{"formula": "near-interface V_In at the cation-terminated In0.5Ga0.5As(001)/Al2O3 interface", "case": "6.4 Å into the In0.5Ga0.5As from interface 2, the lower cation-terminated (001) face of In0.5Ga0.5As against Al2O3, at a site bonded to 4 As", "xc": "TASK", "remark": "one site in one model; shallow levels aren't counted; the defect moves or rebonds away from this site", "charge state with minimum formation energy at the In0.5Ga0.5As VBM [e]": 1, "stable charge state for the Fermi level at the In0.5Ga0.5As conduction band minimum [e]": -3}